Calculated properties

reactant complex (RC) for the ligand-exchange reaction Hf(CH3)3I + Al(CH3)3 → Hf(CH3)4 + Al(CH3)2I in the gas phase, spin multiplicity 1 | ωB97X-D3(BJ) | entropy at 298 K and 1 bar relative to the separated reactants: -207.7 J/(mol K) | Hf-Al distance (additional bond between the two reactants): 2.66 Å | Hf-Al Mayer bond order (additional bond between the two reactants): 0.29 | Hf-C distance (additional bond between the two reactants): 2.61 Å | Hf-C Mayer bond order (additional bond between the two reactants): 0.39 | C-Al distance (additional bond between the two reactants): 2.04 Å
Si0.5Ge0.5(100)-(2×1):H (one H per dimer atom), etch step (*GeH)(*Si)2SiH + HCl(g) → (*Si)2SiHCl + *GeH2 (HCl breaking the Si-Ge dimer bond), reacting Si initially bonded to H (1.49 Å), Si (2.35 Å), Si (2.36 Å) and Ge (2.46 Å), breaking the 2.46 Å bond, cell area 1.22 nm² | HSE06-D3(BJ)//r²SCAN+rVV10 (remark: its k-points omit Γ, so the gap may be too wide; one random arrangement of the alloy) | calculated gap of the thin slab with its surface states (before the step): 2.07 eV | highest occupied level of the slab (before the step, relative to vacuum): -5.26 eV | lowest unoccupied level of the slab (before the step, relative to vacuum): -3.19 eV | calculated gap of the thin slab with its surface states (after the step, with any gaseous product gone): 2.12 eV | highest occupied level of the slab (after the step, with any gaseous product gone, relative to vacuum): -5.44 eV | lowest unoccupied level of the slab (after the step, with any gaseous product gone, relative to vacuum): -3.32 eV
a shorted capacitor of polar (Pca21) Hf0.5Zr0.5O2 (001) between N-ended TiN(111) electrodes, 8 cation planes thick, ordered alloy, rock-salt TiN strained to fit the film, abrupt single-domain model, polarization counted from cubic fluorite, with 1/2 O added and 1/2 H added for each outermost cation at its top interface, polarized away from the top interface, at the interface that the polarization points toward | r²SCAN+rVV10 (remark: not checked against measurements; an electrode reconstructed; the film reconstructed here) | areal density of contacts from the film's Zr to the electrode's N: 7.6 per nm² | shortest length of contacts from the film's Zr to the electrode's N: 2.30 Å | mean length of contacts from the film's Zr to the electrode's N: 2.61 Å | areal density of contacts from the film's Zr to the electrode's Ti: 11.4 per nm² | shortest length of contacts from the film's Zr to the electrode's Ti: 3.12 Å | mean length of contacts from the film's Zr to the electrode's Ti: 3.52 Å
the reaction N2H4* → 2 NH2* on Ir(111) precovered with 3.1 acac per nm², 1.61 nm² cell, acac: acetylacetonate | rev-vdW-DF2 (remark: this method missed its lab check on clean surfaces' barriers; the layer has a lower arrangement that the search missed; the search may have missed a lower arrangement of the layer; the clean surface's cell may differ in width) | energy of the transition state less that on the clean surface, both relative to the gas: 0.48 eV
antipolar orthorhombic Pbca Hf0.5Zr0.5O2 with cation fractions of 3.12% magnesium and 6.25% tantalum, zero stress, one Zr15Hf14Ta2MgO64 special quasirandom structure (SQS) | r²SCAN+rVV10 (remark: not checked against measurements) | energy relative to the polar Pca21 phase: -16.2 meV per formula unit
rutile TiO2 (P42/mnm), Al on Ti's site next to F on O's site, charge -1, spin 1/2, about C1 symmetry, nucleus: O with 3 Ti at 1.88 to 2.04 Å, 2.04 Å from the atom with the most spin, mean of 2 alike | PBEsol on HSE06 geometries | isotropic ¹⁷O hyperfine coupling a: 3.38 MHz | axial ¹⁷O hyperfine coupling b (A∥ = a + 2b): -1.55 MHz | quadrupole coupling eQVzz/h of ¹⁷O: 1.03 MHz | net spin on the atom (in its Voronoi cell): 0.010 electrons
gallium zinc oxide (amorphous, 5 Ga per 1 Zn), O atom (bonded to 2 Ga and 1 Zn at 1.85 to 1.94 Å), melt-quench model no. 5, without defects | LAK on r²SCAN geometries (remark: such values missed their lab check; a learned potential made the glass) | quadrupole coupling C_Q of ¹⁷O: 6.34 MHz
Ga in place of Ti at the head-to-tail 90° domain wall on (101) in tetragonal PbTiO3, charge -1, defect at (0.5, 0.5, 0.5) of the non-polar parent's cell, one defect per 89 Å² of wall | r²SCAN+rVV10 (remark: not checked against measurements; the periodic cell distorts the wall's potential step; uncorrected for its images' field, which can attract the wall) | binding energy to the wall (positive if they attract): 0.080 eV | size of its energy difference between the two domains: 0.000 eV
Si(111):H (one H per top Si atom) after exchange of 7.8 H per nm² for F, one impact of a neutral 50 eV Ar atom, normal-incidence trajectory, lateral offset 1.72 Å from F (1.6 Å above top) and 1.72 Å from Si (at top), T = 0 K | RPBE on r²SCAN geometries (remark: not checked against measurements; the slab is thin for this impact; one trajectory, not a mean) | lasting energy change (of the relaxed slab holding the Ar and whatever left it, at rest, over the untouched slab and the free projectile): 15.68 eV
isolated Zr adatom on C49-type ZrSi2(130) with Si termination, most stable bulk-truncated termination | RPBE (remark: not checked against measurements; its lowest form is Si vacancy plus Si adatom plus Zr adatom; may depend on the cell's size; uses lower magnetic states in which it wasn't relaxed; this ideal face wouldn't be stable in equilibrium) | effective formation energy (against the bulk, stoichiometric crystal at 300 °C): 1.58 eV
the reaction Si2Cl6* → 2 SiCl3* on Si-terminated Mo3Si(110) precovered with 3.0 N(CH3)2 per nm², 1.35 nm² cell | r²SCAN+rVV10//rev-vdW-DF2 (remark: the same calculation in rev-vdW-DF2 missed its lab check on clean surfaces' barriers; the layer rearranges into a higher form than its reference, and a lower one may exist; no saddle was found on the path; it binds differently on the clean surface; the clean surface's value is doubtful) | energy of the proposed path's top less that on the clean surface, both relative to the gas: 0.98 eV
osmium monosilicide (OsSi) (Pm-3m), freestanding 0.42-nm-thick (110)-oriented thin film, 2-layer slab at 300 K, current in the [1-10] direction | PBEsol on rescaled r²SCAN geometries (remark: not checked against measurements) | ballistic conductance per width (Fermi level shifted by -0.2 eV): 6.37 G₀/nm | ballistic conductance per width (Fermi level shifted by -0.1 eV): 6.30 G₀/nm | ballistic conductance per width (Fermi level shifted by +0.1 eV): 7.51 G₀/nm | ballistic conductance per width (Fermi level shifted by +0.2 eV): 7.17 G₀/nm
α-cristobalite SiO2(101) with 4.9 single silanols per nm², reaction O-Ta(NtBu)(NMe2)2* + H2O → O-Ta(NtBu)(NMe2)(OH)* + HNMe2 (co-reactant's ligand exchange; following O-H* + Ta(NtBu)(NMe2)3 → O-Ta(NtBu)(NMe2)2* + HNMe2; the grafted Ta is bonded to one O of the surface), 1.63 nm² cell | RPBE//r²SCAN+rVV10 (remark: not checked against measurements) | adsorption energy before reaction (negative if bound): -0.24 eV | reaction energy (from the separated reactants to the separated products): -0.70 eV | reaction energy (from the separated reactants to the separated products, at the best site found): -0.66 eV | reaction energy (from the separated reactants to the adsorbed products, before desorption): -0.30 eV | desorption energy of the gaseous product: -0.40 eV
short-circuited RuO2(100)/Hf0.5Zr0.5O2(001)/RuO2(100) capacitor with a polar Pca2_1 film and O-terminated electrodes, 8 cation planes thick, ordered alloy, rutile RuO2 strained to fit the film, abrupt single-domain model, polarization counted from cubic fluorite, with 1/2 H added for each outermost cation at its top interface, polarized away from the top interface | r²SCAN+rVV10 (remark: not checked against measurements; sensitive to spin) | electric displacement field in the film's middle: 39.0 μC/cm²
aluminum nitride (AlN), N-site vacancy adjacent to an Y atom occupying an Al lattice site, Q = 0, S = 1/2, point group ~Cs | DD-PBE0 on HSE06 geometries | net spin on all the Al atoms: 0.51 electrons | net spin on all the N atoms: 0.24 electrons | net spin on all the Y atoms: 0.24 electrons
dissociation of adsorbed SiH3N(CH3)2 into adsorbed SiH2N(CH3)2 and H on Br-covered, Si-terminated tetragonal MoSi2(112) (6.5 Br nm⁻²), 1.24 nm² surface supercell | harmonic transition-state theory on r²SCAN+rVV10//rev-vdW-DF2 (remark: the same calculation in rev-vdW-DF2 missed its lab check on clean surfaces' barriers; the surface itself rearranges; the layer rearranges into a higher form than its reference, and a lower one may exist; the layer has a lower arrangement that the search missed; may be too fast, as any rise to the separated fragments isn't counted) | log10 of the forward rate constant in s⁻¹ (200 °C): 2.5 | log10 of the forward rate constant in s⁻¹ (300 °C): 4.5 | log10 of the forward rate constant in s⁻¹ (400 °C): 6.0
Cl/Ta(110) with 3.3 Cl atoms nm⁻² adsorbed on the originally clean surface, removal of one surface atom as Ta(g), surface unit cell of 0.92 nm² | RPBE//r²SCAN+rVV10 (remark: not checked against measurements; an upper bound) | removal energy (at the easiest site found, with any ligands taken from the surface): 8.90 eV
Be/Zr co-substituted GaN in the layered hexagonal phase, kept flat, with cation-site fractions of 4.17% and 4.17%, respectively, zero stress, one Ga44Be2Zr2N48 special quasirandom structure (SQS) | r²SCAN+rVV10 | mean Bader charge of Ga: 1.70 e | mean Bader charge of Be: 1.74 e | mean Bader charge of Zr: 2.33 e | mean Bader charge of N: -1.73 e
wurtzite Ga0.67Sc0.33N(0001) film sandwiched between Ta-terminated TaC(111) electrodes under short-circuit conditions, 8-cation-layer monodomain film, minority cations ordered in zigzag chains, sharp interfaces, NaCl-type TaC electrodes strained to the film lattice, layer index increasing in the direction of the polarization | r²SCAN+rVV10 (remark: not checked against measurements) | mean cation Bader charge in cation plane 7: 1.68 e | mean cation Bader charge in cation plane 8: 1.09 e
Nb2N (P-31m), F migration by the interstitial mechanism, in the fastest direction, within the (001) plane, under 1 bar of F2, as if the solution stayed dilute and no compound formed | r²SCAN+rVV10 + harmonic transition-state theory on rescaled r²SCAN geometries and vibrations (remark: not checked against measurements; one hop wasn't confirmed by a DFT saddle, so a barrier may be higher; beyond the dilute limit, so only a formal value) | log10 of the permeability in atoms/(m s) (100 °C): 21.0 | log10 of the permeability in atoms/(m s) (400 °C): 19.4 | log10 of the permeability in atoms/(m s) (800 °C): 18.8
monoclinic ZrO2 (P21/c), As on O's site, on the O site with 4 Zr neighbours at a mean 2.21 Å, net spin 0 μB at charge +3 and 1 μB at charge +2, in a metastable form at charge +2 | r2SCAN (remark: it has rearranged away from the named sites; one charge is never the lowest (negative U)) | mass-weighted displacement ΔQ between the charge states (+3/+2): 1.69 amu^½ Å | largest displacement of an atom between the charge states (+3/+2): 0.13 Å
diffusion of the Al self-interstitial in bulk corundum Al2O3, charge +3 | r2SCAN (remark: this method missed its lab check; no finite-size charge correction) | migration barrier: 1.42 eV
the reaction Ti(CH3CH(CH3)O)4* → Ti(CH3CH(CH3)O)3* + CH3CH(CH3)O* on Si-terminated C54-TiSi2(111) precovered with 7.7 Cl per nm², 1.82 nm² cell | r²SCAN+rVV10//rev-vdW-DF2 (remark: the same calculation in rev-vdW-DF2 missed its lab check on clean surfaces' barriers; the surface itself rearranges; the layer rearranges into a higher form than its reference, and a lower one may exist; may include a further rebuilding of the surface; it binds differently on the clean surface) | energy of the transition state less that on the clean surface, both relative to the gas: 0.69 eV
the first intermediate in the aqueous cleavage of the Ta-O bond of TaO(OH)2-OTaO(OH)2 (a cluster model of Ta2O5) by HF2⁻, 4 further explicit waters, etchant at 1 mol/L, a path on which the metal first binds the new group; at this point: with the bond whole and a new group other than water on the metal | B3LYP-D4/C-PCM | Ta-O distance (bond to the leaving group): 1.939 Å | Ta-F distance (new bond): 1.990 Å | angle between the new bond and the bond to the leaving group: 170 degrees